Simulation summary

CCSD(T)//ωB97X-D3(BJ) run on gas-phase electron-impact dissociative ionization NbOF + e⁻ → F⁺ + NbO + 2e⁻ (remark: not checked against measurements; some of this molecule's thresholds have a large triples correction) finished: minimum energy thermochemically required for the reaction at 0 K = 23.10 eV
r²SCAN-D4//ωB97X-D3(BJ) run on gas-phase dissociative ionization e⁻ + InMe(OEt) → InMe⁺ + OEt + 2 e⁻ (remark: not checked against measurements; a structure keeps a stray imaginary mode) finished: minimum energy thermochemically required for the reaction at 0 K = 9.13 eV
PBE0-D3(BJ)//ωB97X-D3(BJ) run on the gas-phase dissociative electron attachment e⁻ + SiCpF3 → SiCpF2 + F⁻ (remark: not checked against measurements) finished: minimum energy thermochemically required for the reaction at 0 K = 3.47 eV
PBE0-D3(BJ)//ωB97X-D3(BJ) run on dissociative attachment process e + CuClBr → Cl + CuBr⁻ in the gas phase (remark: not checked against measurements; the double hybrid and the other functionals disagree) finished: minimum energy thermochemically required for the reaction at 0 K = 1.34 eV
B2GP-PLYP-D3(BJ)//ωB97X-D3(BJ) run on the gas-phase dissociative electron attachment e⁻ + Sc(MeCp)2 → Sc(MeCp)⁻ + MeCp (remark: not checked against measurements) finished: minimum energy thermochemically required for the reaction at 0 K = 3.99 eV
ωB97M-V//ωB97X-D3(BJ) run on the gas-phase dissociative electron attachment e⁻ + NiH(acac) → Ni(acac) + H⁻, acac: acetylacetonato (remark: not checked against measurements) finished: minimum energy thermochemically required for the reaction at 0 K = 1.61 eV
CCSD(T)//ωB97X-D3(BJ) run on the gas-phase dissociative ionization e⁻ + Ge(SiH3)2 → Ge(SiH3)⁺ + SiH3 + 2 e⁻ (remark: not checked against measurements) finished: minimum energy thermochemically required for the reaction at 0 K = 10.00 eV
r²SCAN-D4//ωB97X-D3(BJ) run on the gas-phase ion-pair formation e⁻ + GaCl2(OSiMe3) → GaCl(OSiMe3)⁺ (rearranged) + Cl⁻ + e⁻ (remark: not checked against measurements) finished: minimum energy thermochemically required for the reaction at 0 K = 6.68 eV
ωB97M-V//ωB97X-D3(BJ) run on gas-phase ion-pair formation e⁻ + BH2(NEt2) → BH(NEt2)⁺ + H⁻ + e⁻ (remark: not checked against measurements) finished: minimum energy thermochemically required for the reaction at 0 K = 9.73 eV
PBE0-D3(BJ)//ωB97X-D3(BJ) run on dissociative attachment process e + SiH₂Cl₂ → H + SiHCl₂⁻ in the gas phase (remark: not checked against measurements) finished: minimum energy thermochemically required for the reaction at 0 K = 1.45 eV
r²SCAN-D4//ωB97X-D3(BJ) run on gas-phase ion-pair formation e⁻ + Ti(OtBu)3 → Ti(OtBu)2⁺ + OtBu⁻ + e⁻ (remark: not checked against measurements) finished: minimum energy thermochemically required for the reaction at 0 K = 8.97 eV
B2GP-PLYP-D3(BJ)//ωB97X-D3(BJ) run on gas-phase dissociative ionization e⁻ + Mo(PhEt)(CO) → Mo(PhEt) + CO⁺ + 2 e⁻, PhEt: ethylbenzene (remark: not checked against measurements) finished: minimum energy thermochemically required for the reaction at 0 K = 16.22 eV
PBE0-D3(BJ)//ωB97X-D3(BJ) run on gas-phase dissociative ionization e⁻ + IrMe(CO)3 → IrMe(CO)2 + CO⁺ + 2 e⁻ (remark: not checked against measurements) finished: minimum energy thermochemically required for the reaction at 0 K = 15.96 eV
r²SCAN-D4//ωB97X-D3(BJ) run on gas-phase dissociative electron attachment e⁻ + In(iPr)3 → In(iPr)2 + iPr⁻ (remark: not checked against measurements) finished: minimum energy thermochemically required for the reaction at 0 K = 2.27 eV
PBE0-D3(BJ)//ωB97X-D3(BJ) run on gas-phase dissociative ionization e⁻ + Zn(Me-amd) → Zn⁺ + Me-amd + 2 e⁻, Me-amd: N,N'-dimethylacetamidinato (remark: not checked against measurements) finished: minimum energy thermochemically required for the reaction at 0 K = 10.46 eV
r²SCAN-D4//ωB97X-D3(BJ) run on the gas-phase dissociative electron attachment e⁻ + SiHCl2Br → SiHCl2 + Br⁻ (remark: not checked against measurements) finished: minimum energy thermochemically required for the reaction at 0 K = 0.56 eV
r²SCAN-D4//ωB97X-D3(BJ) run on gas-phase dissociative electron attachment e⁻ + ZnH(OEt) → ZnH + OEt⁻ (remark: not checked against measurements) finished: minimum energy thermochemically required for the reaction at 0 K = 2.01 eV
r²SCAN-D4//ωB97X-D3(BJ) run on electron-impact fragmentation of PH(NH₂) gas into the positive ion PH⁺ and the negative ion NH₂⁻ (remark: not checked against measurements; a structure keeps a stray imaginary mode) finished: minimum energy thermochemically required for the reaction at 0 K = 13.03 eV
B2GP-PLYP-D3(BJ)//ωB97X-D3(BJ) run on gas-phase dissociative ionization e⁻ + RuMeCl → RuCl⁺ + CH3 + 2 e⁻ (remark: not checked against measurements; a ground state's spin is unsure) finished: minimum energy thermochemically required for the reaction at 0 K = 10.34 eV
CCSD(T)//ωB97X-D3(BJ) run on gas-phase dissociative electron attachment e⁻ + TiCpH3 → TiCpH2 + H⁻ (remark: not checked against measurements; some of this molecule's thresholds have a large triples correction) finished: minimum energy thermochemically required for the reaction at 0 K = 1.76 eV
CCSD(T)//ωB97X-D3(BJ) run on the gas-phase ion-pair formation e⁻ + AlMe3(SMe2) → AlMe3⁻ + Me2S⁺ + e⁻ (remark: not checked against measurements) finished: minimum energy thermochemically required for the reaction at 0 K = 9.41 eV
PBE0-D3(BJ)//ωB97X-D3(BJ) run on gas-phase electron-impact dissociative ionization MoCl₃ + e⁻ → Cl⁺ + MoCl₂ + 2e⁻ (remark: not checked against measurements) finished: minimum energy thermochemically required for the reaction at 0 K = 16.92 eV
ωB97M-V//ωB97X-D3(BJ) run on the gas-phase ion-pair formation e⁻ + GaH3(thf) → GaH2(thf)⁺ + H⁻ + e⁻, thf: tetrahydrofuran (remark: not checked against measurements) finished: minimum energy thermochemically required for the reaction at 0 K = 7.96 eV
CCSD(T)//ωB97X-D3(BJ) run on gas-phase electron-impact dissociative ionization AsFBr + e⁻ → Br⁺ + AsF + 2e⁻ (remark: not checked against measurements) finished: minimum energy thermochemically required for the reaction at 0 K = 14.31 eV
ωB97M-V//ωB97X-D3(BJ) run on the gas-phase dissociative electron attachment e⁻ + C6H5I → Ph⁻ + I, parent molecule: iodobenzene (remark: not checked against measurements) finished: minimum energy thermochemically required for the reaction at 0 K = 1.70 eV
B2GP-PLYP-D3(BJ)//ωB97X-D3(BJ) run on the gas-phase dissociative ionization e⁻ + SiF3(NEtMe) → SiF2(NEtMe)⁺ + F + 2 e⁻ (remark: not checked against measurements) finished: minimum energy thermochemically required for the reaction at 0 K = 13.89 eV
ωB97M-V//ωB97X-D3(BJ) run on gas-phase dissociative ionization e⁻ + BMe2(OCH2CF3) → BMe(OCH2CF3)⁺ + CH3 + 2 e⁻ (remark: not checked against measurements) finished: minimum energy thermochemically required for the reaction at 0 K = 10.48 eV
B2GP-PLYP-D3(BJ)//ωB97X-D3(BJ) run on gas-phase electron-impact dissociative ionization POI₂ + e⁻ → O⁺ + PI₂ + 2e⁻ (remark: not checked against measurements) finished: minimum energy thermochemically required for the reaction at 0 K = 18.47 eV
ωB97M-V//ωB97X-D3(BJ) run on gas-phase ion-pair formation e⁻ + InF3(thf) → InF2(thf)⁺ + F⁻ + e⁻, thf: tetrahydrofuran (remark: not checked against measurements) finished: minimum energy thermochemically required for the reaction at 0 K = 8.63 eV
PBE0-D3(BJ)//ωB97X-D3(BJ) run on the gas-phase dissociative electron attachment e⁻ + Cu(nacnac)(NH3) → Cu(NH3) + nacnac⁻, nacnac: N,N'-dimethyl-2,4-pentanediiminato (remark: not checked against measurements) finished: minimum energy thermochemically required for the reaction at 0 K = 1.97 eV
CCSD(T)//ωB97X-D3(BJ) run on gas-phase ion-pair formation e⁻ + SiMeBr2 → SiBr2⁻ + CH3⁺ + e⁻ (remark: not checked against measurements) finished: minimum energy thermochemically required for the reaction at 0 K = 10.38 eV
B2GP-PLYP-D3(BJ)//ωB97X-D3(BJ) run on gas-phase electron-impact dissociative ionization CF₃OH + e⁻ → H⁺ + CF₃O + 2e⁻, parent molecule: trifluoromethanol (remark: this method's mean absolute error is over its lab check's limit) finished: minimum energy thermochemically required for the reaction at 0 K = 18.54 eV